Computed values

We ran r2SCAN meta-GGA on AlLaPd$_2$Zn [I$\bar{4}$m2] and found that its interband ε2 (3 eV) is 9.1 and its interband ε2 (5 eV) is 5.3. When Nb2V2Mo3 [C2/m] is calculated with r2SCAN meta-GGA, the interband ε2 (0.5 eV) is 148, the interband ε2 (0.75 eV) is 76, the interband ε2 (1 eV) is 46, the interband ε2 (1.25 eV) is 36, the interband ε2 (1.5 eV) is 33 and the interband ε2 (2 eV) is 29. When Ni$_9$YZr$_2$ [P4/mmm] is calculated with r2SCAN meta-GGA, the interband ε2 (3 eV) is 26 and the interband ε2 (5 eV) is 6.9. We ran r2SCAN meta-GGA on BBaPRu$_2$ [I4mm] and found that its interband ε2 (3 eV) is 10 and its interband ε2 (5 eV) is 5.1. When GeNbTi$_2$ [P4/mmm] is calculated with r2SCAN meta-GGA, the interband ε2 (0.5 eV) is 47, the interband ε2 (0.75 eV) is 49, the interband ε2 (1 eV) is 38, the interband ε2 (1.25 eV) is 30, the interband ε2 (1.5 eV) is 33 and the interband ε2 (2 eV) is 25. When SrAg4Sn2 [P42/mnm] is calculated with r2SCAN meta-GGA, the interband ε2 (3 eV) is 9.0 and the interband ε2 (5 eV) is 5.0. When Ag$_2$Se$_4$SnY [P2/m] is calculated with r2SCAN meta-GGA, the interband ε2 (3 eV) is 9.4 and the interband ε2 (5 eV) is 10. We ran r2SCAN meta-GGA on AgCa$_2$Y [P4mm] and found that its interband ε2 (3 eV) is 3.4 and its interband ε2 (5 eV) is 3.4. We ran r2SCAN meta-GGA on Sb$_4$Sc$_5$Se [Immm] and found that its interband ε2 (3 eV) is 13 and its interband ε2 (5 eV) is 7.0. We ran r2SCAN meta-GGA on AcGe$_2$LiPd$_2$ [P$\bar{3}$m1] and found that its interband ε2 (0.5 eV) is 40, its interband ε2 (0.75 eV) is 37, its interband ε2 (1 eV) is 23, its interband ε2 (1.25 eV) is 13, its interband ε2 (1.5 eV) is 13 and its interband ε2 (2 eV) is 14. When GaN$_2$PZr$_4$ [P$\bar{6}$m2] is calculated with r2SCAN meta-GGA, the interband ε2 (0.5 eV) is 52, the interband ε2 (0.75 eV) is 43, the interband ε2 (1 eV) is 36, the interband ε2 (1.25 eV) is 30, the interband ε2 (1.5 eV) is 26 and the interband ε2 (2 eV) is 20. When Ir$_2$Mg$_5$Sr [Immm] is calculated with r2SCAN meta-GGA, the interband ε2 (3 eV) is 10 and the interband ε2 (5 eV) is 2.5. When AsBaPd [P$\bar{6}$m2] is calculated with r²SCAN+rVV10, the interband ε2 (3 eV) is 4.2 and the interband ε2 (5 eV) is 6.1. When AgHf$_2$Mo [P4/mmm] is calculated with r2SCAN meta-GGA, the interband ε2 (0.5 eV) is 62, the interband ε2 (0.75 eV) is 33, the interband ε2 (1 eV) is 24, the interband ε2 (1.25 eV) is 21, the interband ε2 (1.5 eV) is 18 and the interband ε2 (2 eV) is 16. When NdCuAl3 [I4mm, #107] is calculated with r2SCAN meta-GGA, the interband ε2 (0.5 eV) is 41, the interband ε2 (0.75 eV) is 35, the interband ε2 (1 eV) is 30, the interband ε2 (1.25 eV) is 34, the interband ε2 (1.5 eV) is 29 and the interband ε2 (2 eV) is 27. When AlCaMgSr [F$\bar{4}$3m] is calculated with r2SCAN meta-GGA, the interband ε2 (3 eV) is 5.6 and the interband ε2 (5 eV) is 2.3. We ran r2SCAN meta-GGA on FeRh$_4$Zn$_2$Zr [P4/mmm] and found that its interband ε2 (3 eV) is 22 and its interband ε2 (5 eV) is 8.0. When CaPdPt2 [R-3m] is calculated with r2SCAN meta-GGA, the interband ε2 (0.5 eV) is 72, the interband ε2 (0.75 eV) is 54, the interband ε2 (1 eV) is 44, the interband ε2 (1.25 eV) is 29, the interband ε2 (1.5 eV) is 36 and the interband ε2 (2 eV) is 22. When CaCu$_2$Sb$_2$Sr [P$\bar{3}$m1] is calculated with r2SCAN meta-GGA, the interband ε2 (3 eV) is 9.6 and the interband ε2 (5 eV) is 6.0. We ran r2SCAN meta-GGA on Au$_3$RhY$_4$ [P4/mmm] and found that its interband ε2 (0.5 eV) is 63, its interband ε2 (0.75 eV) is 38, its interband ε2 (1 eV) is 22, its interband ε2 (1.25 eV) is 11, its interband ε2 (1.5 eV) is 6.8 and its interband ε2 (2 eV) is 5.8. We ran r2SCAN meta-GGA on NbAlB4 [Immm] and found that its interband ε2 (0.5 eV) is 32, its interband ε2 (0.75 eV) is 30, its interband ε2 (1 eV) is 28, its interband ε2 (1.25 eV) is 25, its interband ε2 (1.5 eV) is 22 and its interband ε2 (2 eV) is 15. When RuSb$_3$Zr$_5$ [P6$_3$/mcm] is calculated with r2SCAN meta-GGA, the interband ε2 (0.5 eV) is 66, the interband ε2 (0.75 eV) is 43, the interband ε2 (1 eV) is 35, the interband ε2 (1.25 eV) is 29, the interband ε2 (1.5 eV) is 24 and the interband ε2 (2 eV) is 24. When B$_2$Nd$_3$Ni$_{13}$ [P6/mmm] is calculated with r2SCAN meta-GGA, the interband ε2 (0.5 eV) is 95, the interband ε2 (0.75 eV) is 68, the interband ε2 (1 eV) is 51, the interband ε2 (1.25 eV) is 36, the interband ε2 (1.5 eV) is 31 and the interband ε2 (2 eV) is 25. We ran r2SCAN meta-GGA on Ge$_3$Rh$_4$SbY$_2$ [P$\bar{4}$m2] and found that its interband ε2 (3 eV) is 9.8 and its interband ε2 (5 eV) is 7.6. When TaV$_2$W$_3$ [P4/mmm] is calculated with r2SCAN meta-GGA, the interband ε2 (3 eV) is 20 and the interband ε2 (5 eV) is 22. We ran r2SCAN meta-GGA on In$_3$Zr$_5$ [Cmmm] and found that its interband ε2 (3 eV) is 14 and its interband ε2 (5 eV) is 8.3. When CaNNiP [P4/nmm] is calculated with r2SCAN meta-GGA, the interband ε2 (3 eV) is 6.7 and the interband ε2 (5 eV) is 5.3. When NSc$_2$Si$_2$Y$_2$ [I4/mmm] is calculated with r2SCAN meta-GGA, the interband ε2 (3 eV) is 9.1 and the interband ε2 (5 eV) is 8.0. We ran r2SCAN meta-GGA on Ga$_3$Ir$_5$ [Cmmm] and found that its interband ε2 (3 eV) is 18 and its interband ε2 (5 eV) is 8.4. When La5Sc2Mg [I4mm] is calculated with r2SCAN meta-GGA, the interband ε2 (3 eV) is 8.4 and the interband ε2 (5 eV) is 3.7. When ordered GeTe0.5Se0.25S0.25 [Fmm2] is calculated with r²SCAN+rVV10, the interband ε2 (0.5 eV) is 3.8, the interband ε2 (0.75 eV) is 7.8, the interband ε2 (1 eV) is 18, the interband ε2 (1.25 eV) is 38, the interband ε2 (1.5 eV) is 54 and the interband ε2 (2 eV) is 41. When AlNb$_2$Ni$_9$ [P4/mmm] is calculated with r2SCAN meta-GGA, the interband ε2 (3 eV) is 22 and the interband ε2 (5 eV) is 7.6.